Computed values

amorphous SiO2 with an orthorhombic Hf0.5Zr0.5O2(100) overlayer, O atom (bonded to 2 Si at 1.62 Å with an angle of 116°; 3.7 Å from the defect's centre; 1.7 Å into the amorphous SiO2 from the interface) at an O vacancy (charge +2; 0.6 Å into the amorphous SiO2 from the interface) in a stack by PBEsol ΔSCF on HSE06 geometries (remark: atoms' shifts narrowly missed their lab check; one small model of the interface; the alloy is an ordered stand-in; includes a wider rearrangement of the stack; atoms move off their sites; includes this model's interface dipole) => O 1s core-level shift vs. the average line in pristine orthorhombic Hf0.5Zr0.5O2 1.95 eV, O 1s shift, initial-state part, relative to the mean line inside the defect-free orthorhombic Hf0.5Zr0.5O2 0.66 eV, screening part of the O 1s XPS chemical shift, measured from the mean line position within the orthorhombic Hf0.5Zr0.5O2 with the defect absent 1.29 eV
cobalt metal in Fm-3m, No. 225, Mn_Co + C_i defect complex, N = 108 sites, r = 3.96 Å, 1 common host neighbour, neighbours of C: 6 Co, moments aligned antiparallel by PBEsol on rescaled r²SCAN geometries (remark: not checked against measurements) => pair binding energy (positive when binding is favorable) -0.017 eV
zircon-type hafnium(IV) silicate, Fe_Hf, charge -2, spin 2, about D2d symmetry, nucleus: Si with 4 O at 1.60 to 1.64 Å, 3.6 Å from the atom with the most spin, mean of 4 alike by DD-PBE0 on HSE06 geometries => local spin population from Voronoi analysis 0.003 electrons
the reaction SiI3N(C(CH3)(NCH3))(CH3)* → SiI2N(C(CH3)(NCH3))(CH3)* + I* on Sc/Si-terminated ScSi(010) (axes c < a < b) by r²SCAN+rVV10//rev-vdW-DF2 (remark: the same calculation in rev-vdW-DF2 missed its lab check; it probably has a faster way to split; no saddle, as the path falls straight to the products; a reactant or product has no intact minimum; further bonds break past the saddle) => barrier along the proposed path, relative to the gas-phase reactant -1.63 eV
a free-standing (010) film of 6 cation layers cut from polar orthorhombic (Pca21) HfO2, polar axis c, 2×1 cell, bare, doped with 2 Y for Hf and 1 O vacancy per 53 Å² cell, dopants in the second cation layer at the face with the higher vacuum level before doping by PBEsol on r²SCAN+rVV10 geometries (remark: not checked against measurements) => energy to dissolve bixbyite Y2O3 in the host and precipitate monoclinic HfO2 -0.219 eV per Y, dopant-induced change in the vacuum energy difference across the slab (surface with higher E_vac before doping minus the opposite surface) -0.44 eV
the reaction Mo(cyclo[CCHCHCHCH])(CO)2(NO)* → Mo(CO)2(NO)* + cyclo[CCHCHCHCH]* on Mo(321) by rev-vdW-DF2 => length of the breaking Mo-C bond in the transition state 3.29 Å, modulus of the imaginary harmonic frequency of the transition structure on a rigid slab 70 1/cm, net Bader charge of the adsorbate at the transition state -3.56 e, change in forward activation energy on including zero-point energy -0.01 eV
exchange reaction Ta(CH3)3Cl2(g) + Zn(C2H5)2(g) → Ta(C2H5)(CH3)2Cl2(g) + Zn(C2H5)(CH3)(g) by PW6B95-D3(BJ) on a saddle from the learned potential OrbMol-v2 (remark: not checked against measurements; DFT didn't confirm this saddle) => E_el(TS) − E_el(separated reactants) for singlet step 1 of 2 20.1 kJ/mol
magnesium and zirconium co-doped zinc blende Al0.75Sc0.25N, 4.17 at.% Mg and 4.17 at.% Zr on the cation sublattice, σ = 0, single SQS configuration, Al32Sc12Zr2Mg2N48 by LDA (remark: not checked against measurements) => relative energy (wurtzite phase = 0) 113.6 meV per formula unit
alpha-quartz silicon(IV) oxide in P3221, No. 154, O_i-S_O associate, ground-state configuration in each charge state by DD-r²SCAN (remark: the supercell may bias an open shell's anisotropy; not checked against measurements) => minimum principal component of the elastic dipole tensor, charge state +1, Fermi level at the valence band maximum (positive for expansion) 2.6 eV, elastic dipole P_mid (intermediate eigenvalue, positive for outward expansion of the crystal), charge +1, E_F = VBM 7.4 eV, largest eigenvalue of the defect force-dipole tensor at charge +1, with the Fermi level at the valence band edge (positive when the defect expands the lattice) 13.9 eV
fluorinated wurtzite ZnO(10-10) with 11.9 F per nm², surface O atom (bonded to 2 Zn, and to Si of the adsorbate; 1.5 Å below the adsorbate-free surface's top heavy atom) beside reacted SiHCl3 (split into Cl2HSi (on O) and Cl (on Zn)), adsorbed at an areal density of 0.75/nm² by r²SCAN+rVV10 (remark: the surface is metastable, as it has a lower form; other products may be lower) => smallest bonded O–Zn distance 1.93 Å, maximum O–Zn bond length 1.99 Å, O–Si bond length to the adsorbate 1.63 Å
regular Si-Si bond with added H and OH near the interface of SiO2 on Si0.75Ge0.25(001) strained to Si, d_int = 1.6 Å (in Si0.75Ge0.25, from interface #1) by r²SCAN (remark: one site in one model; one charge is only metastable; a lower structure may be missing; its depth differs with its charge; the same calculation in HSE06 missed its lab check) => Fermi level position above the Si0.75Ge0.25 VBM where the stable charge state changes between +2 and +1 -0.35 eV, Fermi level position above the Si0.75Ge0.25 VBM where the stable charge state changes between +2 and 0 -0.55 eV, Fermi level position above the Si0.75Ge0.25 VBM where the stable charge state changes between +1 and 0 -0.75 eV
Ru(0001) with a (2×2) O adlayer at quarter-monolayer coverage in hcp hollows, band of the Ru-F stretch of F bonded to Ru and W (mixed with the skeletal bend at W bonded to five F and O; 2 modes per cell) at the reacting site after the step WF6 → WF5* + F*, simulation cell of 1.0 nm² by r²SCAN+rVV10 (remark: not checked against measurements; the product may have lower forms) => IR intensity per cell from the dynamic dipole normal to the surface 1.1 km/mol
Ni(CH2CHCH2)2 adsorbate on delta-Ni2Si(100) indexed with b < a < c, Ni termination, precovered with Si at 13.4 nm⁻², A = 1.05 nm² by RPBE//rev-vdW-DF2 (remark: the same calculation in rev-vdW-DF2 missed its lab check on clean surfaces; the surface itself rearranges; the clean surface was searched harder than the layer; it binds differently on the clean surface) => adsorption energy penalty vs. the clean surface (positive = weaker binding) -0.45 eV
polar orthorhombic Pca21 phase of Hf0.5Zr0.5O2 with selenium on 1.56% of the anion sites, at zero stress, one Hf16Zr16O63Se SQS realization, spatially uniform switching, roles of polar and spacer layers exchanged by r²SCAN (remark: not checked against measurements) => ΔE between final and initial polarization states, E_final − E_initial, with dopants kept on their original sites 24.9 meV per formula unit, c-axis spontaneous polarization, half the polarization change on switching 48.3 μC/cm2
amorphous Ga-Zn-O with Ga:Zn = 5:1, O atom (bonded to 3 Ga at 1.85 to 1.89 Å), pristine, quenched model 5 by HSE06 on r²SCAN geometries (remark: such values missed their lab check; a learned potential made the glass) => NQCC C_Q for ¹⁷O 5.73 MHz
rhombohedral Bi2Te3 in R-3m, Co on Bi's site by HSE06 (remark: a further charge may be stable; this method missed its lab check) => most positive thermodynamically stable charge state 0.00 e, lowest stable charge state -1 e
interstitial F in amorphous In2O3, at a site where it rests at charge -1 as a fluoride ion, with F bonded to In at 2.21 Å, In at 2.22 Å, In at 2.44 Å, Fermi level at the conduction band minimum, against ½F2 by DD-PBE0 (remark: a learned potential made the glass; not checked against measurements; one site in one model) => formation energy in charge state -1 -3.15 eV
short-circuited Pt(001)/BaTiO3(001)/Pt(001) capacitor with a tetragonal P4mm film, 17 cation planes thick, ending in BaO, fcc Pt strained to fit the film, abrupt single-domain model, with La in place of all the outermost cations at its top interface, polarized away from the top interface, at the interface that the polarization points away from by r²SCAN+rVV10 (remark: not checked against measurements) => surface density of contacts between the film's La and the electrode's Pt 25.4 per nm², d_min(La_film–Pt_electrode) 3.36 Å, average length of interfacial contacts between La atoms of the film and Pt atoms of the electrode 3.36 Å
HfO2 (polar orthorhombic, No. 29) doped with Sc on 6.25% of cation sites and H on 3.12% of anion sites, no applied stress, random alloy modelled by one Hf30Sc2O62H2 SQS, single-domain, axis convention: 1 the longest axis, 3 parallel to P on the fluorite-referenced branch by LDA (remark: not checked against measurements) => elastic tensor component C11 418 GPa, elastic tensor component C22 405 GPa, elastic tensor component C33 398 GPa, elastic tensor component C23 138 GPa, elastic tensor component C13 132 GPa, elastic tensor component C12 166 GPa
diplatinum silicide in I4/mmm, No. 139, substrate-free layer, 1.32 nm thick, parallel to the (101) plane, 12 atomic layers thick, terminated on each side by Pt 0.82 Å above the next Si plane before relaxation, current in the [010] direction at 300 K by r²SCAN (remark: not checked against measurements) => ballistic conductance normalised to width 6.96 G₀/nm, ballistic conductance per unit area 0.410 ×10¹⁵ S/m², ratio of ballistic conductance per cross-sectional area to that of the bulk 0.824, fraction of bulk conductivity at the same constant scattering time 0.618
monoclinic zirconium(IV) oxide in P21/c, No. 14, Cl_O-C_O associate, ground-state configuration in each charge state by r²SCAN (remark: not checked against measurements) => relaxation volume ΔV_rel of the +3 charge state, Fermi energy at the valence band edge 8.0 Å³, V_rel (q = +3, E_F = CBM) 8.3 Å³, ∂E^f/∂ε_biax, (001) plane, tensile ε > 0, q = +3, E_F = VBM -34 meV/%, formation energy change per unit tensile strain under [100] uniaxial stress, q = +3, E_F at the valence band maximum 32 meV/%
a Mo vacancy near the interface of amorphous HfO2 on monolayer MoS2, 3.1 Å into the monolayer MoS2 from interface 2, at a site bonded to 6 S by HSE06+D3(BJ) (remark: one site in one model; one charge is only metastable; the carrier is trapped on other atoms nearby; not converged with the cell's size; this method missed its lab check) => E_t − E_V (-2/-3, ML MoS2) 2.14 eV, (-2/-3) defect level below E_C of 1L MoS2 -0.02 eV, -2/-3 trap level above the valence band edge of amorphous HfO2 3.06 eV, E_C − E_t (-2/-3, a-HfO2) 2.49 eV
tetragonal strontium titanium trioxide, Mo_Ti, charge -1, spin 3/2, about C4h symmetry, nucleus: Mo with 6 O at 2.02 Å, part of the defect and with the most spin by DD-PBE0 on HSE06 geometries (remark: transition-metal guests' couplings missed their lab check; some of the distortion may be the host's own; the orbital term is left out, and may be large) => isotropic hyperfine coupling constant a_iso of ⁹⁵Mo 67.7 MHz, molybdenum-95 axial hyperfine coupling b (A∥ = a + 2b) 0.08 MHz
magnesium monoxide in Fm-3m, No. 225, Ti_Mg-N_O associate, charge 0, spin 1/2, about C4v symmetry, nucleus: O with 5 Mg at 2.09 to 2.14 Å and 1 Ti at 2.13 Å, 2.13 Å from the atom with the most spin, mean of 4 alike by HSE06 => isotropic ¹⁷O HFCC 1.07 MHz, anisotropic ¹⁷O hyperfine coupling constant b (A∥ = a + 2b) -3.68 MHz, ¹⁷O C_Q -0.62 MHz, EFG asymmetry parameter η 0.41, local spin population from Voronoi analysis 0.028 electrons, l = 1 component of the spin population in the atom's PAW sphere 0.009 electrons